formula; case; method; remark; result
a-In-Ga-O (cation ratio In:Ga = 1:2); "Ga atom (neighbours O at 1.87, 1.96, 1.97 and 2.00 Å; H at 1.70 Å; nearest metal Ga at 3.04 Å; 1.7 Å from the defect) at an O vacancy holding one H (charge -1; as H on metal; the missing O was bonded to 3 In and 1 Ga; nearest metals Ga at 1.8 Å, In at 2.2 Å, In at 2.4 Å, In at 2.7 Å and Ga at 2.8 Å)"; LAK on r²SCAN geometries; "such values missed their lab check; a learned potential made the glass; metals trap two of the electrons, and in HSE06 such forms are almost never as stable as charge +1; includes a lasting rearrangement of the glass; the sign means little, as η is near 1"; "gallium-71 quadrupolar coupling C_Q 8.1 MHz; asymmetry parameter η of the electric field gradient tensor 0.95"
amorphous InGaZnO4 with a low mass density of 5.24 g cm⁻³; "Ga atom (bonded to 5 O; 3.93 Å from the defect) at an O vacancy with one H 2.3 Å away (charge +1; as H on metal; the missing O was bonded to 1 In, 1 Ga and 1 Zn; the metals nearest to the vacant site are In at 2.1 Å, Zn at 2.4 Å, Ga at 3.3 Å, In at 3.5 Å and Zn at 3.7 Å)"; LAK on r²SCAN geometries; "such values missed their lab check; a learned potential made the glass; includes a lasting rearrangement of the glass"; gallium-71 quadrupolar coupling C_Q 17.6 MHz
Ga2O3 in the amorphous state; "Ga atom (bonded to 4 O; to 5 O without the defect; 2.25 Å from the defect) at an O vacancy (charge 0; the missing O was bonded to 3 Ga; nearest metals Ga at 1.4 Å, Ga at 1.8 Å, Ga at 2.2 Å, Ga at 2.8 Å and Ga at 3.0 Å)"; HSE06 on r²SCAN geometries; "such values missed their lab check; a learned potential made the glass"; gallium-71 quadrupolar coupling C_Q 26.7 MHz
a-Ga-Zn-O (cation ratio Ga:Zn = 5:1); "Ga atom (bonded to 4 O; 2.79 Å from the defect) at an O vacancy (charge +2; the missing O was bonded to 3 Ga; nearest metals Ga at 1.9 Å, Ga at 2.6 Å, Ga at 2.8 Å, Ga at 3.0 Å and Ga at 3.0 Å)"; HSE06 on r²SCAN geometries; "such values missed their lab check; a learned potential made the glass; includes a lasting rearrangement of the glass"; gallium-71 quadrupolar coupling C_Q 18.4 MHz
a-InGaZnO (In:Ga:Zn = 1:2:1); "Ga atom (bonded to 4 O; 3.40 Å from the defect) at an O vacancy (charge +2; the missing O was bonded to 1 In and 3 Ga; nearest metals In at 2.0 Å, Ga at 2.3 Å, Ga at 2.3 Å, Ga at 2.6 Å and Ga at 3.4 Å)"; HSE06 on r²SCAN geometries; "such values missed their lab check; a learned potential made the glass; includes a lasting rearrangement of the glass"; gallium-71 quadrupolar coupling C_Q 9.5 MHz
a-Ga-Zn-O (cation ratio Ga:Zn = 2:1); "Ga atom (bonded to 4 O; 3.54 Å from the defect) at an O vacancy (charge 0; the missing O was bonded to 3 Ga; nearest metals Ga at 1.6 Å, Ga at 1.7 Å, Zn at 3.4 Å, Zn at 3.4 Å and Ga at 3.5 Å)"; r2SCAN; "such values missed their lab check; a learned potential made the glass; includes a lasting rearrangement of the glass"; "gallium-71 quadrupolar coupling C_Q 22.0 MHz; asymmetry parameter η of the electric field gradient tensor 0.77"
a-In-Ga-O (cation ratio In:Ga = 1:5); "Ga atom (with a share of the trapped electrons; neighbours O at 1.91, 1.92 and 1.95 Å; nearest metal In at 2.66 Å; 1.57 Å from the defect) at an O vacancy holding one H (charge -1; as H on metal; the missing O was bonded to 1 In and 2 Ga; nearest metals Ga at 1.6 Å, In at 1.7 Å, Ga at 2.2 Å, Ga at 3.3 Å and In at 3.4 Å)"; LAK on r²SCAN geometries; "such values missed their lab check; a learned potential made the glass; metals trap two of the electrons, and in HSE06 such forms are almost never as stable as charge +1; includes a lasting rearrangement of the glass; the sign means little, as η is near 1"; "gallium-71 quadrupolar coupling C_Q -24.5 MHz; asymmetry parameter η of the electric field gradient tensor 0.92"
a-In-Ga-O (cation ratio In:Ga = 2:1); "Ga atom (neighbours O at 1.88, 1.89, 1.90 and 2.00 Å; H at 1.77 Å; nearest metal In at 2.96 Å; 1.77 Å from the defect) at interstitial H (charge -1; as H on metal; nearest metals Ga at 1.8 Å, In at 1.9 Å, Ga at 2.5 Å, Ga at 2.9 Å and Ga at 3.1 Å)"; HSE06 on r²SCAN geometries; "such values missed their lab check; a learned potential made the glass; usually not the lowest form at this charge"; "gallium-71 quadrupolar coupling C_Q -11.5 MHz; asymmetry parameter η of the electric field gradient tensor 0.47"
a-Ga-Zn-O (cation ratio Ga:Zn = 1:5); "Ga atom (bonded to 4 O; 3.60 Å from the defect) at an O vacancy with one H 2.3 Å away (charge -1; as H on metal; the missing O was bonded to 2 Ga and 1 Zn; the metals nearest to the vacant site are Ga at 1.6 Å, Ga at 1.8 Å, Zn at 2.5 Å, Zn at 2.9 Å and Zn at 3.3 Å)"; LAK on r²SCAN geometries; "such values missed their lab check; a learned potential made the glass; metals trap two of the electrons, and in HSE06 such forms are almost never as stable as charge +1"; gallium-71 quadrupolar coupling C_Q -15.3 MHz
a-InGaZnO (In:Ga:Zn = 2:1:2); "Ga atom (bonded to 4 O; 2.98 Å from the defect) at two interstitial H from a split H2 (charge 0; as one H on metal and a hydroxyl; the metals nearest to either H are In at 1.9 Å, Zn at 2.4 Å, Zn at 2.4 Å, Zn at 2.5 Å and Zn at 2.5 Å)"; HSE06 on r²SCAN geometries; "such values missed their lab check; a learned potential made the glass"; gallium-71 quadrupolar coupling C_Q 21.8 MHz
a-InGaZnO (In:Ga:Zn = 2:1:1); "Ga atom (bonded to 4 O; 3.23 Å from the defect) at an O vacancy holding one H (charge -1; as H on metal; the missing O was bonded to 3 In and 1 Zn; nearest metals In at 1.8 Å, In at 2.1 Å, Zn at 2.2 Å, In at 2.3 Å and Ga at 3.2 Å)"; r2SCAN; "such values missed their lab check; a learned potential made the glass; it may ionize in a larger cell; metals trap two of the electrons, and in HSE06 such forms are almost never as stable as charge +1"; "gallium-71 quadrupolar coupling C_Q 13.8 MHz; asymmetry parameter η of the electric field gradient tensor 0.89"
a-InGaZnO (In:Ga:Zn = 2:3:1); "Ga atom (bonded to 4 O; 2.53 Å from the defect) at interstitial H (charge +1; as a hydroxyl; nearest metals Ga at 2.5 Å, In at 2.6 Å, In at 2.6 Å, In at 2.8 Å and Zn at 3.2 Å)"; HSE06 on r²SCAN geometries; "such values missed their lab check; a learned potential made the glass; includes a lasting rearrangement of the glass"; gallium-71 quadrupolar coupling C_Q 9.3 MHz
a-InGaZnO (In:Ga:Zn = 1:1:2); "Ga atom (bonded to 4 O; 3.99 Å from the defect) at an O vacancy holding one H (charge +1; as H on metal; the missing O was bonded to 2 Ga and 1 Zn; nearest metals Ga at 1.7 Å, Zn at 2.1 Å, Ga at 2.4 Å, Zn at 3.5 Å and Zn at 3.6 Å)"; HSE06 on r²SCAN geometries; "such values missed their lab check; a learned potential made the glass; the sign means little, as η is near 1"; gallium-71 quadrupolar coupling C_Q 8.5 MHz
a-InGaZnO (In:Ga:Zn = 5:1:3); "Ga atom (bonded to 4 O; 3.75 Å from the defect) at interstitial H (charge -1; as a hydroxyl; nearest metals Zn at 2.6 Å, Zn at 2.6 Å, In at 2.6 Å, In at 2.6 Å and Ga at 2.7 Å)"; LAK on r²SCAN geometries; "such values missed their lab check; a learned potential made the glass; metals trap two of the electrons, and in HSE06 such forms are almost never as stable as charge +1; includes a lasting rearrangement of the glass"; gallium-71 quadrupolar coupling C_Q 24.3 MHz
a-In-Ga-O (cation ratio In:Ga = 3:1); "Ga atom (bonded to 4 O; 2.58 Å from the defect) at interstitial H (charge -1; as a hydroxyl; nearest metals Ga at 2.3 Å, In at 2.4 Å, Ga at 2.6 Å, In at 2.6 Å and In at 3.4 Å)"; HSE06 on r²SCAN geometries; "such values missed their lab check; a learned potential made the glass; it may ionize in a larger cell; metals trap two of the electrons, and in HSE06 such forms are almost never as stable as charge +1"; gallium-71 quadrupolar coupling C_Q -16.3 MHz
amorphous In-Ga oxide (In:Ga = 1:1); Ga atom (bonded to 4 O at 1.82 to 1.94 Å), defect-free, quenched sample 8; LAK on r²SCAN geometries; "such values missed their lab check; a learned potential made the glass"; gallium-71 quadrupolar coupling C_Q -15.3 MHz
a-InGaZnO (In:Ga:Zn = 1:3:6); Ga atom (bonded to 4 O at 1.83 to 1.91 Å) (the higher in coupling of 2 such), sample 5, generated by quenching, no defect introduced; LAK on r²SCAN geometries; "such values missed their lab check; a learned potential made the glass"; gallium-71 quadrupolar coupling C_Q 13.4 MHz
a-InGaZnO (In:Ga:Zn = 3:2:1); "Ga atom (bonded to 4 O; to 5 O without the defect; 3.90 Å from the defect) at an O vacancy holding one H (charge -1; as H on metal; the missing O was bonded to 2 In and 2 Ga; nearest metals Ga at 1.7 Å, Ga at 1.9 Å, In at 2.9 Å, In at 3.4 Å and In at 3.4 Å)"; r2SCAN; "such values missed their lab check; a learned potential made the glass; it may ionize in a larger cell; metals trap two of the electrons, and in HSE06 such forms are almost never as stable as charge +1; includes a lasting rearrangement of the glass"; "gallium-71 quadrupolar coupling C_Q 22.4 MHz; asymmetry parameter η of the electric field gradient tensor 0.30"
a-Ga-Zn-O (cation ratio Ga:Zn = 1:1); "Ga atom (bonded to 4 O; to 5 O without the defect; 2.02 Å from the defect) at an O vacancy (charge +2; the missing O was bonded to 2 Ga and 2 Zn; nearest metals Ga at 1.8 Å, Ga at 2.0 Å, Zn at 2.1 Å, Zn at 2.6 Å and Zn at 3.4 Å)"; LAK on r²SCAN geometries; "such values missed their lab check; a learned potential made the glass"; gallium-71 quadrupolar coupling C_Q -13.3 MHz
a-InGaZnO (In:Ga:Zn = 1:4:1); "Ga atom (bonded to 4 O; 3.93 Å from the defect) at an O vacancy (charge +2; the missing O was bonded to 2 Ga and 1 Zn; nearest metals Ga at 1.9 Å, Zn at 2.1 Å, Ga at 2.6 Å, Ga at 3.4 Å and Ga at 3.4 Å)"; r2SCAN; "such values missed their lab check; a learned potential made the glass; includes a lasting rearrangement of the glass"; "gallium-71 quadrupolar coupling C_Q 17.8 MHz; asymmetry parameter η of the electric field gradient tensor 0.65"
amorphous In-Ga-Zn oxide (In:Ga:Zn = 5:1:6); "Ga atom (bonded to 5 O; to 4 O without the defect; 2.70 Å from the defect) at interstitial H (charge -1; as a hydroxyl; nearest metals Zn at 2.5 Å, Zn at 2.6 Å, Ga at 2.7 Å, In at 2.7 Å and In at 2.8 Å)"; r2SCAN; "such values missed their lab check; a learned potential made the glass; it may ionize in a larger cell; metals trap two of the electrons, and in HSE06 such forms are almost never as stable as charge +1; includes a lasting rearrangement of the glass"; "gallium-71 quadrupolar coupling C_Q 21.2 MHz; asymmetry parameter η of the electric field gradient tensor 0.05"
amorphous In-Ga-Zn oxide (In:Ga:Zn = 1:3:2); "Ga atom (neighbours O at 1.82, 1.82, 1.83 and 1.84 Å; nearest metal Ga at 2.81 Å; 2.44 Å from the defect) at interstitial H (charge +1; as a hydroxyl; nearest metals Ga at 2.4 Å, Zn at 2.6 Å, Ga at 2.7 Å, Ga at 2.9 Å and Zn at 3.0 Å)"; HSE06 on r²SCAN geometries; "such values missed their lab check; a learned potential made the glass"; "gallium-71 quadrupolar coupling C_Q -12.5 MHz; asymmetry parameter η of the electric field gradient tensor 0.34"